First-principles data

SiH2Cl2 on the PF3-modified Mo3Si(110) slab (silicon termination, initial PF3 surface density 3.7 per nm²), surface cell area 1.35 nm² by optB88-vdW//rev-vdW-DF2 (remark: the same calculation in rev-vdW-DF2 missed its lab check on clean surfaces; the layer rearranges into a higher form than its reference, and a lower one may exist; an adsorbed state may be short-lived) => adsorbate binding energy (negative = attractive) -0.68 eV, adsorption energy difference from the bare surface (positive if weaker) 0.76 eV
hexagonal La2O3, fluorine dopant on an oxygen site adjacent to a silicon dopant on a lanthanum site, charge +1, spin 1/2, on the O site with 6 La at a mean 2.73 Å, about C1 symmetry, nucleus: F with 5 La at 2.55 to 2.89 Å, part of the defect, 2.73 Å from the atom with the most spin by PBEsol on HSE06 geometries (remark: this charge is never the stable one; the cell is far too small for this state; in a test radical the isotropic part was over 25% off the all-electron value) => a_iso(¹⁹F) 3.64 MHz, ¹⁹F dipolar hyperfine coupling T (A∥ = A_iso + 2T) -0.39 MHz
single Nb atom adsorbed on monolayer 1T-HfS2 by rev-vdW-DF2 (remark: the same calculation in r2SCAN+rVV10 missed its lab check on barriers) => hopping diffusion barrier E_hop along the lowest-barrier direction 1.298 eV
missing oxygen atom in amorphous In-La oxide with an In-to-La atomic ratio of 5:1, averaged across sites by HSE06 (relaxed in HSE06) (remark: a learned potential made the glass; probably too shallow; leaves out levels buried in the valence band, so may be too shallow; some of its traps are shallow in r2SCAN, and may ionise in a larger cell) => position of the filled Kohn-Sham defect state relative to the CBM, q = 0 -1.13 eV
cleavage of CH2CNH* into CH2CN* and H* on Al/Cu-terminated η2-CuAl(001) (setting with b shortest and a longest) by rev-vdW-DF2 => r(N···H) of the scissile bond in the transition structure 1.69 angstrom, imaginary frequency of the transition state (magnitude, rigid slab) 562 cm-1, q_Bader(ads) at the TS -1.89 e, zero-point energy correction to the forward activation energy -0.21 eV
substitutional La at the Hf site in an amorphous HfO2 stack between TiN(001) electrodes, 2.5 Å from the outermost atomic plane of the electrode at interface 1, coordinated by 1 N and 5 O, 8.6×10¹³ cm⁻² by PBEsol (remark: one site in one model; includes a wider rearrangement of the stack; another form of the defect shifts it differently; only its sign was checked against measurements) => change in electron barrier height, ΔΦ_B,n (positive = higher EWF) 0.35 eV
Σ = 3 [1-10] symmetric tilt boundary on (111) in face-centered cubic Au, tensile loading along the GB normal, 0 K, lateral cell constrained, 12 sites, minimum in-plane width 2.9 Å, GBs 14 Å apart, E_cut = 450 eV, strain referred to the clean bicrystal length by r2SCAN => d_Au–Au, most-stretched bond, at 0% strain 2.92 angstrom, largest void radius at 0% strain (measured to the nearest nucleus) 2.0 angstrom
free-standing Hf0.5Zr0.5O2 slab (parent phase: monoclinic P21/c, orientation: (-111), cation layers: 6), Hf and Zr in alternate planes, with 2 H2O taken up on each face, doped with 2 La for Hf and 1 O vacancy per 44 Å² cell, dopants in the middle layers by PBEsol on r²SCAN+rVV10 geometries (remark: not checked against measurements) => solution energy (hexagonal La2O3 consumed, monoclinic HfO2 formed) 0.859 eV per La
monoclinic HfO2 [P21/c], Rh on Hf's site, charge -2, spin 1/2, about C1 symmetry, nucleus: Hf with 7 O at 1.98 to 2.25 Å, 3.25 Å from the atom with the most spin by r²SCAN on HSE06 geometries (remark: hardly checked against measurements for such a metal; the isotropic part lacks core polarization) => A_iso(¹⁷⁷Hf) -3.95 MHz, ¹⁷⁷Hf anisotropic hyperfine parameter b (A∥ = a + 2b) -0.17 MHz
amorphous In-Ga-Zn oxide (In:Ga:Zn = 1:3:6), O atom (bonded to 1 In, 1 Ga and 2 Zn at 1.94 to 2.20 Å), defect-free, quenched sample 7 by r²SCAN with semicore states (remark: such values missed their lab check; a learned potential made the glass) => C_Q (e²qQ/h) of ¹⁷O 2.53 MHz
antipolar orthorhombic ZrO2 (Pbca) with 3.12% C substitution on the anion sublattice and 3.12% compensating vacancies on the O sublattice, no external stress, supercell composition Zr32C2O60 by PBEsol (remark: not checked against measurements) => energy referenced to the polar Pca21 structure -4.5 meV per formula unit
gaseous CH2C≡CH, name: propargyl radical by G0W0@ωB97X-D3(BJ)//ωB97X-D3(BJ) (remark: not checked against measurements) => E_B of occupied level 1 (numbered from the HOMO, degenerate levels grouped) 8.7 eV, E_B of occupied level 2 (numbered from the HOMO, degenerate levels grouped) 10.8 eV, E_B of occupied level 3 (numbered from the HOMO, degenerate levels grouped) 11.4 eV, E_B of occupied level 4 (numbered from the HOMO, degenerate levels grouped) 12.4 eV, E_B of occupied level 5 (numbered from the HOMO, degenerate levels grouped) 15.8 eV, E_B of occupied level 6 (numbered from the HOMO, degenerate levels grouped) 16.3 eV
hydroxylated rutile SnO2(110) with 4.7 on-top OH and 4.7 bridging OH per square nanometre, reaction O-H* + Hf(NMe2)4 → O-Hf(NMe2)3* + HNMe2 (first ligand exchange), 1.29 nm² surface cell by rev-vdW-DF2//r²SCAN+rVV10 (remark: not checked against measurements; charge probably enters the slab's conduction band, so it's sensitive to the k-mesh and method; sensitive to the slab's thickness) => ΔE_rxn from the separated reactants to the separated products -1.63 eV, energy needed to release the adsorbed product into the gas phase 0.26 eV
amorphous Ga-Zn oxide (Ga:Zn = 2:1), 96 O atoms, defect-free, quenched sample 7 by r2SCAN (remark: not checked against measurements; a learned potential made the glass) => site-to-site standard deviation of the initial-state oxygen 1s core-level shift 0.48 eV, min. O 1s ΔE_B (initial state, vs. mean) -1.38 eV, largest upward shift of the O 1s core-level binding energy from its site-averaged value (initial-state model) 1.20 eV
NbC [No. 225], B bound to the Nb vacancy by r2SCAN (remark: not checked against measurements) => log₁₀ c_v for 50% B trapping at 100 °C (c_v in vacancies per host atom) -44.1, log₁₀ c_v for 50% B trapping at 400 °C (c_v in vacancies per host atom) -24.7, log₁₀ c_v for 50% B trapping at 800 °C (c_v in vacancies per host atom) -15.6
the Wulff shape of polar orthorhombic (Pca21) ZrO2, polar axis c, with water at a chemical potential of -1.0 eV from a free molecule's energy at 0 K, built from the faces (001), (010), (011), (100), (101), (110), (111) by r²SCAN+rVV10 (remark: not checked against measurements) => (011) facet share of the total surface area 6 %